Ca6Fe17O32 in Cm, no. 8 | r²SCAN+U | density: 4.22 g/cm³ | energy above competing phases: 79 meV/atom
K2BaP6 in P6/mmm | r²SCAN+rVV10 | density: 2.55 g/cm³ | energy above competing phases: 23 meV/atom | cohesive energy: 3.48 eV/atom
RbZn2Sb2 in I4/mmm, no. 139 | DFT-PBEsol | density: 5.47 g/cm³ | states at Fermi level: 0.21 per eV per atom
Cu2S (dicopper sulfide) in P21/c, no. 14 | r²SCAN+rVV10 | density: 6.08 g/cm³ | cohesive energy: 3.94 eV/atom [experiment: density = 5.6 g/cm³ (chalcocite, 293 K); Cu2S (phase not stated): cohesive energy = 3.55 eV per atom (heats of formation)]
Mg2(SO4)(TeO3) in P1, no. 1 | DFT-r2SCAN | density: 3.51 g/cm³ | cohesive energy: 4.57 eV/atom
BaAu2O4 in I41/a | DFT-r2SCAN | density: 9.19 g/cm³ | energy above competing phases: -230 meV/atom | cohesive energy: 4.11 eV/atom
TiHg in P4/nmm, no spin | DFT-r2SCAN | density: 10.86 g/cm³ | cohesive energy: 2.61 eV/atom | states at Fermi level: 0.71 per eV per atom
Na7Fe3O8 in C2 | DFT-r2SCAN | density: 3.13 g/cm³ | cohesive energy: 4.09 eV/atom
V2O5 (divanadium pentoxide) in C2221, no. 20 | DFT-r2SCAN | density: 4.35 g/cm³ | energy above competing phases: 127 meV/atom | cohesive energy: 5.71 eV/atom [experiment: V2O5 (Pmmn): cohesive energy = 5.56 eV per atom; V2O5 (rhombic, Pmmn): density = 3.357 g/cm³ (291 K)]
BaGa2SnSe6 in C2/c, no. 15 | r²SCAN+rVV10 | density: 5.29 g/cm³ | energy above competing phases: 91 meV/atom | cohesive energy: 3.73 eV/atom [experiment: BaGa2SnSe6 (trigonal, R3): density = 5.253 g/cm³ (153 K, calculated from X-ray cell)]
V3Cl5F in P-1, no. 2 | r²SCAN+U+rVV10 | density: 3.21 g/cm³ | energy above competing phases: 76 meV/atom
KPd3O6 in Cmcm, no. 63 | DFT-PBEsol | density: 4.86 g/cm³ | states at Fermi level: 0.80 per eV per atom
ZrTaNbTe6 in P312, no. 149 | r²SCAN+D4 | density: 7.25 g/cm³ | energy above competing phases: 43 meV/atom | states at Fermi level: 0.56 per eV per atom
K3MoCl5 in Cmcm, no. 63 | r²SCAN+U+rVV10 | density: 2.70 g/cm³ | energy above competing phases: 151 meV/atom
CeFeB2 in Pnma, no. 62 | DFT-r2SCAN | density: 7.79 g/cm³ | energy above competing phases: 61 meV/atom | cohesive energy: 5.61 eV/atom
LiPbCl3 in Ia-3, no. 206 | r²SCAN+rVV10 | density: 4.24 g/cm³ | energy above competing phases: 47 meV/atom | cohesive energy: 3.41 eV/atom